DFT results

We ran r2SCAN meta-GGA on trigonal Lu5BCF (P-3m1) (remark: the magnetic order is undecided) and found that its maximum atomic magnetic moment μ_max is 0.31 μB, its magnetisation μ0M is 0.09 T, its magnitude of the spin polarization at the Fermi level is 22 % and its magnetic energy difference ΔE = E_other − EFM (lowest-energy other order) is -0.1 meV per magnetic atom.
When Fe3V3AsTe3 (R3m) is calculated with r2SCAN meta-GGA, the maximum atomic magnetic moment μ_max is 2.36 μB, the magnetisation μ0M is 0.00 T, the magnitude of the spin polarization at the Fermi level is 100 % and the magnetic energy difference ΔE = E_other − EFM (lowest-energy other order) is -181 meV per magnetic atom.
When orthorhombic RhNbSb (Pnma) is calculated with r2SCAN meta-GGA, the maximum atomic magnetic moment μ_max is 0.46 μB, the magnetisation μ0M is 0.00 T, the magnitude of the spin polarization at the Fermi level is 0.0 % and the magnetic energy difference ΔE = E_other − EFM (lowest-energy other order) is -11 meV per magnetic atom.
We ran r2SCAN meta-GGA on Ba2LaNi (P-3m1) and found that its maximum atomic magnetic moment μ_max is 0.19 μB, its magnetisation μ0M is 0.01 T, its magnitude of the spin polarization at the Fermi level is 5 % and its magnetic energy difference ΔE = E_other − EFM (lowest-energy other order) is 81.9 meV per magnetic atom.
We ran r2SCAN meta-GGA on tetragonal TlCaSr4Ge2 (I4/mcm) (remark: the magnetic order is undecided) and found that its maximum atomic magnetic moment μ_max is 0.37 μB, its magnetisation μ0M is 0.00 T, its magnitude of the spin polarization at the Fermi level is 0.0 % and its magnetic energy difference ΔE = E_other − EFM (lowest-energy other order) is -2 meV per magnetic atom.
We ran r2SCAN meta-GGA on cubic Ru2TcSc (Fm-3m) and found that its maximum atomic magnetic moment μ_max is 1.25 μB, its magnetisation μ0M is 0.00 T, its magnitude of the spin polarization at the Fermi level is 0.0 % and its magnetic energy difference ΔE = E_other − EFM (lowest-energy other order) is -14.7 meV per magnetic atom.
We ran r2SCAN meta-GGA on cubic ZrSc (Pm-3m) (remark: the magnetic order is undecided) and found that its maximum atomic magnetic moment μ_max is 0.37 μB, its magnetisation μ0M is 0.00 T, its magnitude of the spin polarization at the Fermi level is 0.0 % and its magnetic energy difference ΔE = E_other − EFM (lowest-energy other order) is -2.7 meV per magnetic atom.
We ran r2SCAN meta-GGA on Fe2RuIr (I4/mmm) and found that its maximum atomic magnetic moment μ_max is 3.29 μB, its magnetisation μ0M is 0.00 T, its magnitude of the spin polarization at the Fermi level is 0.0 % and its magnetic energy difference ΔE = E_other − EFM (lowest-energy other order) is -43 meV per magnetic atom.